At the optB88-vdW//r2SCAN+rVV10 level, the reaction N-H* + MoOF4 → N-MoOF3* + HF at a full inhibitor layer of acetylacetone (enol) (bound by Hacac + NH2* → C5H7O2* + NH3; 3.4 per nm²), less one molecule per cell, on non-crystalline Si3N4 with 4.3 surface NH2 and 4.3 surface NH per square nanometer (surface cell area 1.16 nm²) (remark: not checked against measurements; its edge-sharing tetrahedra may be unusually reactive; one patch of a glass that a learned potential made; the slab has a lower form) shows an apparent barrier (transition state vs. separated reactants) of 0.54 eV, an activation barrier relative to the adsorbed state of 1.81 eV, an inhibitor-induced shift in transition-state energy (inhibited minus uninhibited surface, each at its best site) of 1.28 eV and a reaction energy including product desorption, relative to the separated reactants of -0.08 eV.
At the r2SCAN+rVV10 level, the reaction HfCp(NMe2)3 → C11H22HfN3* + H* (by C-H scission; HfCp(NMe2)3 = (cyclopentadienyl)tris(dimethylamido)hafnium) at a full inhibitor layer of butylphosphonic acid (bound by BuPO3H2 → PC4H10O3* + ½ H2; 5.4 per nm²) on bare W(110) surface (surface cell area 1.48 nm²) (remark: not checked against measurements; a surface atom is drawn up, over an unknown barrier; from a constrained structure, not a true saddle) shows an apparent barrier (transition state vs. separated reactants) of 9.50 eV, an activation barrier relative to the adsorbed state of 10.19 eV and an inhibitor-induced shift in transition-state energy (inhibited minus uninhibited surface, each at its best site) of 12.71 eV.
According to HSE06-D3(BJ)//r2SCAN+rVV10, the reaction [CH3S]* + Mo(CO)6 → [CH3S]Mo(CO)5* + CO at a full inhibitor layer of methanethiol (bound by MeSH + OH* → CH3S* + H2O; 4.5 per nm²) on amorphous Al2O3 with 7.2 OH per nm² (1.11 nm² cell) (remark: not checked against measurements; one patch of a glass that a learned potential made; the slab has a lower form) has an apparent barrier (transition state vs. separated reactants) of 0.50 eV, an activation barrier relative to the adsorbed state of 1.29 eV, a reaction energy before product desorption, relative to the separated reactants of 0.12 eV and a reaction energy including product desorption, relative to the separated reactants of 0.13 eV.
At the HSE06-D3(BJ)//r2SCAN+rVV10 level, the reaction O-H* + Ru(EtCp)2 → O-Ru(EtCp)* + EtCpH (Ru(EtCp)2 = bis(ethylcyclopentadienyl)ruthenium) at a full inhibitor layer of (diethylamino)trimethylsilane (bound by SiMe3(NEt2) + H* → SiC3H9* + C4H11N; 2.8 per nm²) on amorphous SiO2 film surface with an areal OH density of 4.1/nm² (surface cell area 1.45 nm²) (remark: not checked against measurements; from a constrained structure, not a true saddle; one patch of a glass that a learned potential made; the slab has a lower form) shows an apparent barrier (transition state vs. separated reactants) of 5.22 eV and an activation barrier relative to the adsorbed state of 5.87 eV.
At the HSE06-D3(BJ)//r2SCAN+rVV10 level, the reaction O-H* + HfCp(OMe)3 → O-Hf(C5H5)(OMe)2* + MeOH (HfCp(OMe)3 = (cyclopentadienyl)trimethoxohafnium) on OH-terminated wz-CoO(0001), 5.7 bridge-bonded OH per nm², a model for cobalt's native oxide (surface cell area 1.40 nm²) (remark: r2SCAN+rVV10 missed its lab check on barriers) shows an apparent barrier (transition state vs. separated reactants) of -1.69 eV.
At the rev-vdW-DF2//r2SCAN+rVV10 level, the reaction Ru(dmpd)2 → C14H21Ru* + H* (by C-H scission; Ru(dmpd)2 = bis(2,4-dimethylpentadienyl)ruthenium) at a full inhibitor layer of acetylacetone (enol) (bound by Hacac → C5H7O2* + ½ H2; 2.5 per nm²), less one molecule per cell, on bare Ru(0001) surface (surface cell area 1.57 nm²) (remark: not checked against measurements) shows an apparent barrier (transition state vs. separated reactants) of 0.02 eV, an activation barrier relative to the adsorbed state of 0.91 eV, an inhibitor-induced shift in transition-state energy (inhibited minus uninhibited surface, each at its best site) of 2.97 eV and a reaction energy before product desorption, relative to the separated reactants of -0.59 eV.
According to r2SCAN+rVV10, the reaction Si-H* + MoOF4 → Si-(MoOF4·H)* on Si(100)-2×1:H, with a single H on every dimer atom (surface cell area 1.18 nm²) (remark: this method missed its lab check on barriers) has an apparent barrier (transition state vs. separated reactants) of 0.64 eV.
According to PBE0-D3(BJ) on r2SCAN+rVV10 geometries, the reaction Si-N + HF → Si-F + H-N of one molecule with one Si-N bond in Si2N2O in non-crystalline form (for one representative 1.75 Å Si–N bond, attacked Si coordinated by 4 N, leaving N by 3 Si, at 109° and 121° to the breaking bond) (remark: barely checked against measurements; a learned potential made the glass; probably about 0.2 eV too low, to judge by coupled cluster on molecules; the attacked bond doesn't fully break) has an ETS (vs. free gas + empty glass) of 1.58 eV and an activation energy relative to the molecule's lowest-energy state next to the bond of 1.87 eV.
At the rev-vdW-DF2 on r2SCAN+rVV10 geometries level, the reaction Si-CH3 + H2 → Si-H + CH4 of one molecule with one Si-CH3 bond in OSG (SiCOH) with one methyl group per Si atom (modeled as Si22C22O33H66) (single site chosen for a low-energy product: bond length 1.85 Å, Si under attack with 3 O and 1 C neighbors, departing C with 3 H and 1 Si neighbors and angles to the bond of 110°, 110° and 113°) (remark: barely checked against measurements; the glass is a bond-switching model; other bonds change too; probably about 0.2 eV too low, to judge by coupled cluster on molecules) shows an ETS (vs. free gas + empty glass) of 3.09 eV and an activation energy relative to the molecule's lowest-energy state next to the bond of 3.01 eV.
At the rev-vdW-DF2 on r2SCAN+rVV10 geometries level, the reaction Si-O + HF → Si-F + H-O of one molecule with one Si-O bond in organosilicate glass (SiCOH) with 25% of its bridges as Si-CH2-Si (Si32C16O48H32 model) (at a typical Si–O–Si linkage of 144°, breaking bond 1.62 Å, target Si bonded to 4 O, leaving O to 2 Si) (remark: barely checked against measurements; the glass is a bond-switching model; probably about 0.2 eV too low, to judge by coupled cluster on molecules) shows an ETS (vs. free gas + empty glass) of 0.95 eV and an activation energy relative to the molecule's lowest-energy state next to the bond of 1.42 eV.
According to optB88-vdW//r2SCAN+rVV10, the reaction [I]* + Ru(EtCp)2 → EtCp* + [I]Ru(EtCp) (Ru(EtCp)2 = bis(ethylcyclopentadienyl)ruthenium) at a full inhibitor layer of iodoethane (bound by EtI → C2H5* + I*; 2.7 per nm²), less one molecule per cell, on bare Cu(111) (1.48 nm² cell) (remark: not checked against measurements; an unconfirmed saddle) has an apparent barrier (transition state vs. separated reactants) of 0.85 eV and an activation barrier relative to the adsorbed state of 2.08 eV.
At the HSE06-D3(BJ)//r2SCAN+rVV10 level, the reaction O-H* + Ru(tmm)(CO)3 → O-Ru(CO)3(tmm·H)* (Ru(tmm)(CO)3 = tricarbonyl(trimethylenemethane)ruthenium) at a full inhibitor layer of bis(dimethylamino)dimethylsilane (bound by SiMe2(NMe2)2 + H* → SiC4H12N* + C2H7N; 2.3 per nm²), less one molecule per cell, on hydroxylated (-111) surface of monoclinic ZrO2, with 4.5 bridging OH groups per nm² (surface cell area 1.33 nm²) (remark: not checked against measurements) shows an apparent barrier (transition state vs. separated reactants) of 0.37 eV, an activation barrier relative to the adsorbed state of 1.42 eV, an inhibitor-induced shift in transition-state energy (inhibited minus uninhibited surface, each at its best site) of 0.19 eV and a reaction energy before product desorption, relative to the separated reactants of -0.26 eV.
According to HSE06-D3(BJ)//r2SCAN+rVV10, the reaction O-H* + Ru(tmm)(CO)3 → O-Ru(CO)3(tmm·H)* (Ru(tmm)(CO)3 = tricarbonyl(trimethylenemethane)ruthenium) at a full inhibitor layer of bis(dimethylamino)dimethylsilane (bound by SiMe2(NMe2)2 + H* → SiC4H12N* + C2H7N; 1.4 per nm²), less one molecule per cell, on Cu2O(100) model of the Cu native oxide, with 5.6 bridging OH sites per nm² (surface cell area 1.43 nm²) (remark: not checked against measurements) has an apparent barrier (transition state vs. separated reactants) of 0.23 eV, an activation barrier relative to the adsorbed state of 1.01 eV, an inhibitor-induced shift in transition-state energy (inhibited minus uninhibited surface, each at its best site) of -0.08 eV and a reaction energy before product desorption, relative to the separated reactants of -0.25 eV.
At the ωB97M-V//r2SCAN+rVV10 level, the reaction O-H* + Hf(NMe2)4 → O-Hf(NMe2)3* + HNMe2 (Hf(NMe2)4 = tetrakis(dimethylamido)hafnium) at a full inhibitor layer of hexanethiol (bound by HexSH + OH* → C6H13S* + H2O; 4.2 per nm²), less one molecule per cell, on amorphous HfO2 film surface with an areal OH density of 6.7/nm² (surface cell area 1.19 nm²) (remark: not checked against measurements; an unconfirmed saddle; one patch of a glass that a learned potential made) shows an apparent barrier (transition state vs. separated reactants) of 0.51 eV, an activation barrier relative to the adsorbed state of 1.42 eV and an inhibitor-induced shift in transition-state energy (inhibited minus uninhibited surface, each at its best site) of 2.64 eV.
At the PBE0-D3(BJ) on r2SCAN+rVV10 geometries level, the reaction Si-H + H2O → Si-OH + H2 of one molecule with one Si-H bond in hydrogenated amorphous SiC with 42 atomic percent hydrogen (simulated as Si40C44H60) (lowest-lying among such bonds considered) (remark: barely checked against measurements; the glass is a bond-switching model; probably about 0.2 eV too low, to judge by coupled cluster on molecules) shows an ETS (vs. free gas + empty glass) of 1.29 eV.
According to r2SCAN+rVV10, the reaction WF6 → WF6* (between the inhibitors) at a full inhibitor layer of butanethiol (bound by BuSH → C4H9S* + ½ H2; 5.6 per nm²), less one molecule per cell, on clean TiN(100) (surface cell area 1.78 nm²) (remark: not checked against measurements; the inhibitors move aside, over an unknown barrier; the reference layer relaxed to a lower form; the top may be a constrained point on the way into the layer) has an apparent barrier (transition state vs. separated reactants) of -0.49 eV and an activation barrier relative to the adsorbed state of 0.13 eV.
At the r2SCAN+rVV10 level, the reaction Si-CH3 + NH3 → Si-NH2 + CH4 of one molecule with one Si-CH3 bond in amorphous hydrogenated silicon carbonitride (a-SiCN:H) containing 39 at.% hydrogen (Si36N22C28H54 model) (single site chosen for a low-energy transition state: bond length 1.87 Å, Si under attack with 2 N and 2 C neighbors, departing C with 3 H and 1 Si neighbors and angles to the bond of 109°, 110° and 114°) (remark: barely checked against measurements; the glass is a bond-switching model; probably about 0.2 eV too low, to judge by coupled cluster on molecules) shows an ETS (vs. free gas + empty glass) of 1.52 eV and an activation energy relative to the molecule's lowest-energy state next to the bond of 1.81 eV.
According to rev-vdW-DF2 on r2SCAN+rVV10 geometries, the reaction Nb-O + H2O → Nb-OH + H-O of one molecule with one Nb-O bond in Nb2O5 in non-crystalline form (lowest-lying among such bonds considered) (remark: barely checked against measurements; a learned potential made the glass; probably about 0.2 eV too low, to judge by coupled cluster on molecules; the search is unsure in glasses with a metal; the molecule may have easier ways to react; the attacked bond doesn't fully break) has an ETS (vs. free gas + empty glass) of -0.23 eV.
At the rev-vdW-DF2//r2SCAN+rVV10 level, the reaction MoO2Cl2 → MoO2Cl* + Cl* at a full inhibitor layer of ethanethiol (bound by EtSH → C2H5S* + ½ H2; 5.9 per nm²) on bare Mo(110) surface (surface cell area 1.54 nm²) (remark: not checked against measurements; the top may be a constrained point on the way into the layer) shows an apparent barrier (transition state vs. separated reactants) of 0.16 eV.
At the ωB97M-V//r2SCAN+rVV10 level, the reaction O-H* + Ru(tmm)(CO)3 → O-Ru(CO)3(tmm·H)* (Ru(tmm)(CO)3 = tricarbonyl(trimethylenemethane)ruthenium) at a full inhibitor layer of trimethoxy(propyl)silane (bound by Si(nPr)(OMe)3 + H* → SiC5H13O2* + CH4O; 1.6 per nm²) on amorphous Ta2O5 with 4.7 OH per nm² (1.27 nm² cell) (remark: not checked against measurements; a higher saddle may lie on the way; an unconfirmed saddle; one patch of a glass that a learned potential made; the slab has a lower form) shows an apparent barrier (transition state vs. separated reactants) of 0.73 eV, an activation barrier relative to the adsorbed state of 1.45 eV and an inhibitor-induced shift in transition-state energy (inhibited minus uninhibited surface, each at its best site) of 0.49 eV.
According to r2SCAN on r2SCAN+rVV10 geometries, the reaction Si-O + HCl → Si-Cl + H-O of one molecule with one Si-O bond in fluorosilicate glass (SiOF) with 7% F (modelled as Si36F8O68) (at one 1.59 Å bond picked as typical, with the attacked Si bonded to 1 F and 3 O, and the leaving O to 2 Si at an angle of 153° to the bond) (remark: barely checked against measurements; the glass is a bond-switching model; probably about 0.2 eV too low, to judge by coupled cluster on molecules; the attacked bond doesn't fully break) has an ETS (vs. free gas + empty glass) of 1.98 eV and an activation energy relative to the molecule's lowest-energy state next to the bond of 2.02 eV.